Calculated properties

compound  space group  functional  result
SrCeAlO4  I4mm  HSE06  computed min. direct gap 2.89 eV
SrCdGeSe4  Ama2  r²SCAN  ρ 4.93 g/cc; E_compound − E_competing phases -20 meV atom⁻¹; cohesive energy of the solid 3.47 eV per atom
Ba2InTaO6  Fm-3m  r²SCAN  ρ 7.73 g/cc; E_compound − E_competing phases -87 meV atom⁻¹; cohesive energy of the solid 6.13 eV per atom
HfNb4GeB2  I4/mcm  r²SCAN  net spin moment 0.00 Bohr magnetons per atom
MnAuAl  I4mm, tetragonal  r²SCAN  enthalpy of formation -0.28 eV per atom
TaNi₆Al  P-6m2, hexagonal  r²SCAN  ρ 10.12 g/cc; E_compound − E_competing phases 57 meV atom⁻¹; cohesive energy of the solid 5.29 eV per atom; electronic DOS g(EF) 0.39 per eV per atom
half-Heusler MgPtSb  F-43m  r²SCAN  ρ 9.09 g/cc; cohesive energy of the solid 4.10 eV per atom; electronic DOS g(EF) 0.40 per eV per atom
La3Mn2As2F7  C2/m  r2SCAN+U  net spin moment 0.00 Bohr magnetons per atom